First-principles data

With DFT-r2SCAN, we obtain for tetragonal Fe₂PtNi in I4/mmm, #139 a volume of 12.6 Å^3/atom.

Calculations on the (0 0 1) face of tetragonal AlP in P4₂/mnm, #136 (film thickness 7.8 Å) with DFT-HSE06 yield an ionization potential of 6.26 eV.

With vdW-DF-C09, we obtain for Cr2AuSe4 in Fd-3m (remark: doubtful: it includes the strain energy of another functional's geometry) a formation energy of -0.27 eV/atom.

With DFT-HSE06, we obtain for the (112̄0) face of rhombohedral GdTlSe₂ in R3̄m, #166 (film thickness 6.2 Å) (remark: doubtful: it includes the strain energy of another functional's geometry) a surface energy of 0.66 J m-2.

Calculations on YSc5S6 in C2/m with DFT-r2SCAN yield a shortest interatomic distance of 2.571 angstrom.

With DFT-HSE06, we obtain for cubic Sc₅CuSe₈ in F4̄3m, #216 a density of 4.458 g/cm3, an average nearest-neighbor distance of 2.566 angstrom, an a-axis lattice constant of 11.11 angstrom and a mean bond length at the Se site for 4-fold coordination of 2.666 angstrom.

With DFT-r2SCAN, we obtain for a (0001) film of Rh₂Pd₃ (~11 Å slab cut parallel to {111} of the cubic parent structure, with Cu occupying the outermost Rh sites) a near-Fermi-level density of states (DOS, window half-width ≈ 0.2 eV) of 1.026 states/eV per atom.

With DFT-r2SCAN, we obtain for a substitutional lanthanum impurity at the tungsten site in hexagonal WAl₅ in P6₃22, #182 (25% La substitution) a near-Fermi-level density of states (DOS, window half-width ≈ 0.4 eV) of 0.284 states/eV per atom.

Calculations on a neutral chlorine vacancy defect in tetragonal Cs₂SnCl₂I₂ in I4/mmm, #139 (35-atom supercell, elemental reference states) with DFT-PBEsol yield a formation energy of 3.09 eV.

With DFT-HSE06, we obtain for a neutral palladium vacancy defect in rhombohedral Sc₄PdNi₂Cu in R3̄m, #166 (32-atom supercell, elemental reference states) (remark: doubtful: it includes the strain energy of another functional's geometry) a formation energy of 2.48 eV.

With HSE12s, we obtain for the (1 1 0) face of orthorhombic Ba₄AsSe₂ in Cmcm, #63 (film thickness 8.7 Å) an E_vac − E_CBM of 1.94 eV.

With HISS, we obtain for the (11-20) surface of MgHg2Zn2Te5 in R3m (6.7 Å film) a calculated minimum direct band gap of 2.329 eV.

With PET-OMAD-S (machine-learned potential), we obtain for tetragonal NbMo₈ in I4/mmm, #139 a lowest zone-centre optic mode frequency (negative when imaginary) of 140.6 1/cm.

With r2SCAN+rVV10, we obtain for a substitutional antimony impurity at the zinc site (site 4 of 5) in trigonal MgHg₂Zn₅S₈ in P3m1, #156 (on 1 of 15 sublattice sites) a substitutional energy of 3.36 eV.

With DFT-PBEsol, we obtain for Mn substituting for Mo in D019 MoCo3 in P63/mmc (1 in 6) a near-Fermi-level density of states (DOS, window half-width ≈ 0.4 eV) of 1.074 states/eV per atom, a spin polarisation of the electronic states near the Fermi level of 14.30 %, a net spin magnetisation per cell of 5.917 μB and a largest on-site spin moment of 1.819 μB.

With WC, we obtain for the (10-10) surface of MgFe2 in P63/mmc (12.4 Å film) a net magnetization of 1.57 μ_B/atom.

Measurements on undoped V2O5 (Pmmn) find a band gap of 2.1 eV. Calculations on a substitutional bismuth impurity at the vanadium site in alpha-V₂O₅ (on 1 of 8 sublattice sites) with DFT-r2SCAN yield a calculated maximum bandgap in the neighbourhood of the Fermi energy of 1.587 eV and a calculated highest occupied to lowest unoccupied eigenvalue gap of 1.587 eV.

Calculations on a neutral S vacancy (next to 3 Cr and 1 Ga) in Cr4NiGaS8 in I-4m2 (28-atom cell) with DFT-r2SCAN yield an average displacement of first-nearest-neighbor atoms away from the defect site of -0.105 angstrom and a largest displacement magnitude among host-lattice atoms of 0.554 angstrom.

Calculations on a substitutional magnesium impurity at the iron site in orthorhombic RbFeS₂ in Immm, #71 (on 1 of 8 sublattice sites) with DFT (LDA) (remark: doubtful: it includes the strain energy of another functional's geometry) yield a substitutional energy of 0.29 eV.

With TM, we obtain for the (100) surface of Cs2SnCl2At2 in I4/mmm (11.1 Å film) a calculated minimum direct band gap of 2.085 eV.

With GFN1-xTB (tight binding), we obtain for Sn substituting for Nb (site 2 of 2) in NbSe2 in P63/mmc (1 in 12) (remark: doubtful: it relaxed to a cell whose proportions differ from the given one's by over 8%) a near-Fermi-level density of states (DOS, window half-width ≈ 0.4 eV) of 1.010 states/eV per atom.

With MACE-MPA-0 (machine-learned potential), we obtain for Lu2BiO2 in I4/mmm a C44 of 19.38 GPa, a Hill-averaged Poisson ratio of 0.318, a longitudinal wave speed cL in a polycrystal of 3.390 km s⁻¹, a speed of sound (shear waves, polycrystal) of 1.753 km s⁻¹ and an elastic Debye temperature θD of 219.1 K.

Calculations on the (1 0 0) face of tetragonal Ag₈Sb in I4/mmm, #139 (film thickness 17.4 Å) with r2SCAN+SOC yield a near-Fermi-level density of states (DOS, window half-width ≈ 0.2 eV) of 0.314 states/eV per atom.

Calculations on monoclinic Mg₂Hg₂SeTe₃ in Pm, #6 with BLYP+D3 yield a CBM effective mass of 0.09 mₑ.

With PET-MAD-S 1.6 (machine-learned potential), we obtain for the (1 1 0) face of orthorhombic Zr₂AuB₂ in Cmmm, #65 (film thickness 9.1 Å) a surface energy of 2.50 J m-2.

With DFT-PBEsol, we obtain for the (0 0 1) face of tetragonal Ni₄Cu₄Zn in I4/mmm, #139 (film thickness 5.3 Å) a near-Fermi-level density of states (DOS, window half-width ≈ 0.2 eV) of 1.459 states/eV per atom.

Calculations on a substitutional molybdenum impurity at the zinc site (site 2 of 4) in 8H-ZnS in P6₃mc, #186 (on 1 of 24 sublattice sites) with DFT-HSE06 (remark: doubtful: it includes the strain energy of another functional's geometry) yield a substitutional energy of 3.41 eV.

Calculations on a neutral silicon interstitial in X2-Sc₂SiO₅ (32-atom supercell, elemental reference states) with DFT-HSE06 (remark: doubtful: it includes the strain energy of another functional's geometry) yield a formation energy of 5.30 eV.

With MACE-MPA-0 (machine-learned potential), we obtain for a substitutional selenium impurity at the nitrogen site (site 1 of 6) in trigonal HfZr₄TiN₆ in P3m1, #156 (on 1 of 18 sublattice sites) a substitutional energy of 3.18 eV.

Calculations on the (1 0 0) face of monoclinic VPt₃ in P2₁/m, #11 (film thickness 9.4 Å) with r2SCAN+rVV10 yield a workfunction of 5.44 eV.

With SevenNet-l3i5 (machine-learned potential), we obtain for a neutral gallium vacancy defect (site 1 of 3) in monoclinic Ga₃AlP₂Sb₂ in Pm, #6 (32-atom supercell, elemental reference states) a formation energy of 1.41 eV.

Calculations on a neutral Hg-on-Te antisite (next to 1 Hg and 3 Mg) in HgMgTe2 in R3m (28-atom cell, from the pure elements) with DFT-PBEsol yield a formation energy of 2.07 eV.